{"compound": "tetragonal Al4NPAs2", "space_group": "No. 111", "system": "(001) biaxial strain, ε = -2%", "method": "PET-MAD-S 1.6 (machine-learned potential)", "lowest Γ-point phonon frequency excluding acoustic modes (imaginary reported as negative) [cm-1]": 118.1}
{"compound": "tetragonal TlK4CuO2S", "space_group": "No. 123", "method": "DFT-LDA", "C33 [GPa]": 88.45, "C44 [GPa]": 7.24, "polycrystalline Poisson's ratio ν (Hill average)": 0.336, "longitudinal wave velocity of the polycrystalline aggregate [km s⁻¹]": 3.768, "transverse sound velocity v_t of the polycrystalline aggregate [km s⁻¹]": 1.872, "Debye temperature derived from elastic moduli [K]": 213.8}